Compound, System, Method, Remark, Initial-state chemical shift of the Ga 1s binding energy from its mean in the defect-free film [eV], Change in the atom's initial-state Ga 1s binding energy on introducing the defect [eV]
amorphous Ga-Zn oxide (Ga:Zn = 1:1), "Ga atom (neighbours O at 1.81, 1.83, 1.86 and 1.98 Å; nearest metal Zn at 2.98 Å; 2.7 Å from the defect) at interstitial H (charge +1; as a hydroxyl; nearest metals Zn at 2.4 Å, Zn at 2.4 Å, Zn at 2.5 Å, Ga at 2.6 Å and Ga at 2.7 Å)", r2SCAN, "not checked against measurements; a learned potential made the glass; includes a lasting rearrangement of the glass; without the cell's charged background, about 0.2 eV higher per unit of positive charge; with the core hole its sign may differ", 0.17, 0.36
a-In–Ga–Zn–O with cation ratio In:Ga:Zn = 2:1:1, "Ga atom (bonded to 4 O; 3.56 Å from the defect) at an O vacancy (charge +2; the missing O was bonded to 1 In, 1 Ga and 2 Zn; nearest metals Zn at 1.9 Å, In at 2.4 Å, Zn at 2.8 Å, Ga at 2.8 Å and Ga at 3.6 Å)", r2SCAN, "not checked against measurements; a learned potential made the glass; includes a lasting rearrangement of the glass; without the cell's charged background, about 0.2 eV higher per unit of positive charge; with the core hole its sign may differ", 0.10, 0.06
amorphous InGaZnO4, "Ga atom (bonded to 4 O; 3.60 Å from the defect) at interstitial H (charge +1; as a hydroxyl; nearest metals Zn at 2.4 Å, Ga at 2.5 Å, In at 2.8 Å, In at 2.9 Å and Zn at 2.9 Å)", r2SCAN, "not checked against measurements; a learned potential made the glass; includes a lasting rearrangement of the glass; without the cell's charged background, about 0.2 eV higher per unit of positive charge; with the core hole its sign may differ", 0.14, 0.05
In-Ga-O in the amorphous phase (In:Ga at. ratio 1:5), "Ga atom (bonded to 4 O; 3.88 Å from the defect) at an O vacancy (charge 0; the missing O was bonded to 3 Ga; nearest metals Ga at 1.5 Å, Ga at 1.6 Å, Ga at 2.2 Å, Ga at 3.5 Å and Ga at 3.9 Å)", r2SCAN, not checked against measurements; a learned potential made the glass; with the core hole its sign may differ, -0.14, -0.03
amorphous In-Ga-Zn oxide (In:Ga:Zn = 4:1:1), "Ga atom (with a share of the trapped electrons; neighbours O at 1.94, 1.97, 2.01 and 2.02 Å; nearest metal In at 2.77 Å; 4.69 Å from the defect) at interstitial H (charge -1; as a hydroxyl; nearest metals In at 2.6 Å, In at 2.6 Å, Zn at 2.7 Å, In at 2.8 Å and In at 2.8 Å)", r2SCAN, "not checked against measurements; a learned potential made the glass; metals trap two of the electrons, and in HSE06 such forms are almost never as stable as charge +1; without the cell's charged background, about 0.2 eV higher per unit of positive charge; with the core hole its sign may differ", 0.52, 0.33
Ga2O3 with an amorphous structure, "Ga atom (bonded to 5 O; 3.40 Å from the defect) at interstitial H (charge +1; as a hydroxyl; nearest metals Ga at 2.4 Å, Ga at 2.5 Å, Ga at 2.7 Å, Ga at 3.1 Å and Ga at 3.3 Å)", r2SCAN, "not checked against measurements; a learned potential made the glass; includes a lasting rearrangement of the glass; without the cell's charged background, about 0.2 eV higher per unit of positive charge; with the core hole its sign may differ", 0.04, 0.23
a-In–Ga–Zn–O with cation ratio In:Ga:Zn = 1:1:4, "Ga atom (bonded to 4 O; 3.92 Å from the defect) at an O vacancy (charge 0; the missing O was bonded to 1 In, 1 Ga and 1 Zn; nearest metals Ga at 1.4 Å, In at 1.8 Å, Zn at 2.5 Å, In at 3.5 Å and In at 3.5 Å)", r2SCAN, not checked against measurements; a learned potential made the glass; with the core hole its sign may differ, 0.42, 0.01
a-In–Ga–Zn–O with cation ratio In:Ga:Zn = 1:2:1, "Ga atom (bonded to 4 O; 3.81 Å from the defect) at an O vacancy holding two H (charge +2; as one H on metal and a hydroxyl; the missing O was bonded to 2 In, 1 Ga and 1 Zn; nearest metals Zn at 2.0 Å, Ga at 2.1 Å, In at 2.5 Å, In at 2.9 Å and Ga at 3.2 Å)", r2SCAN, "not checked against measurements; a learned potential made the glass; without the cell's charged background, about 0.2 eV higher per unit of positive charge; with the core hole its sign may differ", -0.08, -0.06
In-Ga-O in the amorphous phase (In:Ga at. ratio 1:2), "Ga atom (bonded to 4 O; 3.35 Å from the defect) at interstitial H (charge -1; as H on metal; nearest metals Ga at 1.8 Å, In at 1.9 Å, In at 2.7 Å, Ga at 2.9 Å and Ga at 3.4 Å)", r2SCAN, "not checked against measurements; a learned potential made the glass; usually not the lowest form at this charge; without the cell's charged background, about 0.2 eV higher per unit of positive charge; with the core hole its sign may differ", -0.54, -0.11
a-In–Ga–Zn–O with cation ratio In:Ga:Zn = 2:2:1, "Ga atom (bonded to 4 O; to 5 O without the defect; 3.69 Å from the defect) at interstitial H (charge -1; as a hydroxyl; nearest metals Ga at 2.3 Å, In at 2.5 Å, In at 2.7 Å, In at 2.9 Å and Zn at 3.2 Å)", r2SCAN, "not checked against measurements; a learned potential made the glass; metals trap two of the electrons, and in HSE06 such forms are almost never as stable as charge +1; without the cell's charged background, about 0.2 eV higher per unit of positive charge; with the core hole its sign may differ", 0.04, -0.04
amorphous In-Ga-Zn oxide (In:Ga:Zn = 3:1:1), "Ga atom (bonded to 4 O; 3.13 Å from the defect) at interstitial H (charge +1; as a hydroxyl; nearest metals Zn at 2.4 Å, Zn at 2.4 Å, In at 2.6 Å, Zn at 2.8 Å and Zn at 2.9 Å)", r2SCAN, "not checked against measurements; a learned potential made the glass; without the cell's charged background, about 0.2 eV higher per unit of positive charge; with the core hole its sign may differ", -0.07, 0.19
In-Ga-O in the amorphous phase (In:Ga at. ratio 2:1), "Ga atom (bonded to 4 O; 3.34 Å from the defect) at an O vacancy (charge 0; the missing O was bonded to 1 In and 2 Ga; nearest metals In at 1.7 Å, Ga at 1.8 Å, Ga at 2.5 Å, Ga at 3.3 Å and In at 3.4 Å)", r2SCAN, not checked against measurements; a learned potential made the glass; includes a lasting rearrangement of the glass; with the core hole its sign may differ, -0.26, 0.07
a-In–Ga–Zn–O with cation ratio In:Ga:Zn = 3:1:2, "Ga atom (bonded to 4 O; 2.54 Å from the defect) at interstitial H (charge +1; as a hydroxyl; nearest metals Zn at 2.2 Å, Ga at 2.5 Å, In at 2.6 Å, In at 2.9 Å and In at 2.9 Å)", r2SCAN, "not checked against measurements; a learned potential made the glass; without the cell's charged background, about 0.2 eV higher per unit of positive charge; with the core hole its sign may differ", 0.10, 0.08
Ga-Zn-O in the amorphous phase (Ga:Zn at. ratio 5:1), "Ga atom (bonded to 5 O; 3.07 Å from the defect) at interstitial H (charge +1; as a hydroxyl; nearest metals Ga at 2.5 Å, Ga at 2.5 Å, Zn at 2.6 Å, Zn at 2.9 Å and Ga at 3.1 Å)", r2SCAN, "not checked against measurements; a learned potential made the glass; without the cell's charged background, about 0.2 eV higher per unit of positive charge; with the core hole its sign may differ", 0.37, 0.07
a-In–Ga–Zn–O with cation ratio In:Ga:Zn = 10:1:1, "Ga atom (bonded to 4 O; 3.38 Å from the defect) at an O vacancy holding two H (charge 0; as two H on metals; the missing O was bonded to 3 In; nearest metals In at 1.7 Å, In at 2.3 Å, In at 2.3 Å, In at 3.1 Å and In at 3.6 Å)", r2SCAN, not checked against measurements; a learned potential made the glass; with the core hole its sign may differ, 0.31, 0.00
In-Ga-O in the amorphous phase (In:Ga at. ratio 1:1), "Ga atom (bonded to 5 O; 3.86 Å from the defect) at an O vacancy (charge +2; the missing O was bonded to 4 In; nearest metals In at 2.1 Å, In at 2.2 Å, In at 2.5 Å, In at 2.7 Å and Ga at 3.7 Å)", r2SCAN, "not checked against measurements; a learned potential made the glass; without the cell's charged background, about 0.2 eV higher per unit of positive charge; with the core hole its sign may differ", -0.12, -0.06